Computed values

Q: What does PET-OMat-S (machine-learned potential) give for substitutional chlorine on the selenium site (site 1 of 4) in WTaS2Se2 (Pm) (1 in 8) (remark: doubtful: it includes the strain energy of another functional's geometry)?
A: The substitution energy is 0.48 eV.

Q: What does r2SCAN meta-GGA give for substitutional ruthenium on the iridium site in Al5IrTi (P4/mmm) (1 in 4)?
A: The substitution energy is 0.72 eV.

Task: estimate the DFT (PBEsol) result for substitutional vanadium on the titanium site in NiAs-type titanium monosulfide (1 in 18).
Answer: substitution energy 1.14 eV

Q: What does HSE06 hybrid DFT give for Co substituting for Pd (8-fold site) in Ti3Pd4 (R-3) (1 in 16)?
A: The substitution energy is 1.12 eV.